hydroxylated wurtzite ZnO(10-10) with 3.0 terminal OH, 3.0 bridging OH and 3.0 H2O per nm², surface O atom (bonded to Zn, and to Si of the adsorbate; accepting an H bond from O; level with the adsorbate-free surface's top heavy atom) beside the adsorbed product of the step O-H* + SiCl4 → O-SiCl3* + HCl, at a coverage of 0.75/nm² / r²SCAN ΔSCF on r²SCAN+rVV10 geometries (remark: its lab check passed, but had no case like this; the product may have lower forms) / core-level O 1s binding energy (from the vacuum level of the adsorbate-free surface, calibrated to one measured line): 535.76 eV / core-level O 1s binding-energy shift (relative to the substrate's own line): 0.81 eV / initial-state part of the O 1s shift (relative to the substrate's own line): -0.15 eV / final-state (screening) part of the O 1s shift (relative to the substrate's own line): 0.96 eV
amorphous SiO2 with 4.1 OH per nm², surface O atom (bonded to Si, and to Zr of the adsorbate; 0.4 Å below the adsorbate-free surface's top heavy atom; one of 2 alike) beside the adsorbed product of the step O-H* + O-Zr(NEtMe)3* → (O)2Zr(NEtMe)2* + HNEtMe (earlier: Zr(NEtMe)4 binds at O-H and loses NEtMe as HNEtMe), coverage 0.69 per nm² / r²SCAN ΔSCF on r²SCAN+rVV10 geometries (remark: its lab check passed, but had no case like this; one small patch, and a learned potential made the glass; the surface is metastable, as it has a lower form; the product may have lower forms) / core-level O 1s binding energy (from the vacuum level of the adsorbate-free surface, calibrated to one measured line): 536.63 eV / core-level O 1s binding-energy shift (relative to the substrate's own line): -1.58 eV / initial-state part of the O 1s shift (relative to the substrate's own line): -0.92 eV / final-state (screening) part of the O 1s shift (relative to the substrate's own line): -0.66 eV
amorphous HfO2 with 6.7 OH groups/nm², surface O atom (bonded to Hf, and to Si of the adsorbate; accepting an H bond from O; 1.0 Å below the adsorbate-free surface's top heavy atom) beside reacted SiI4 (split into I3Si (on O) and I (on Hf)), at a coverage of 0.84/nm² / HSE06 ΔSCF on r²SCAN+rVV10 geometries (remark: its lab check passed, but had no case like this; one small patch, and a learned potential made the glass; other products may be lower) / core-level O 1s binding energy (from the vacuum level of the adsorbate-free surface, calibrated to one measured line): 535.76 eV / core-level O 1s binding-energy shift (relative to the substrate's own line): 1.41 eV
hydroxylated h-La2O3(0001) with 10.0 OH nm⁻², O atom (in C4H13HfN2O; bonded to H and Hf; accepting an H bond from O) of the adsorbed product of the step O-Hf(NMe2)3* + H2O → O-Hf(NMe2)2(OH)* + HNMe2 (earlier: Hf(NMe2)4 binds at O-H and loses NMe2 as HNMe2), at a coverage of 0.83/nm² / r²SCAN ΔSCF on r²SCAN+rVV10 geometries (remark: its lab check passed, but had no case like this; one of several forms of this termination; the surface is metastable, as it has a lower form; the product may have lower forms; a little less sure, as it converged slowly) / core-level O 1s binding energy (from the vacuum level of the adsorbate-free surface, calibrated to one measured line): 534.38 eV
bare α-Al2O3(0001), surface O atom (bonded to 3 Al, and to Al of the adsorbate; 0.2 Å below the adsorbate-free surface's top heavy atom; one of 3 alike) beside intact adsorbed AlMeCl2, coverage 0.73 per nm² / HSE06 ΔSCF on r²SCAN+rVV10 geometries (remark: its lab check passed, but had no case like this) / core-level O 1s binding energy (from the vacuum level of the adsorbate-free surface, calibrated to one measured line): 536.38 eV / core-level O 1s binding-energy shift (relative to the substrate's own line): 1.15 eV
Si0.5Ge0.5(100)-(2×1), with one H on each dimer atom, O atom (in C4H9O; bonded to C, and to Si of the surface) of reacted tBuOH (split into C4H9O (on Si) and H (on Ge)), coverage 0.82 per nm² / HSE06 ΔSCF on r²SCAN+rVV10 geometries (remark: one random arrangement of the alloy; other products may be lower) / core-level O 1s binding energy (from the vacuum level of the adsorbate-free surface, calibrated to one measured line): 536.07 eV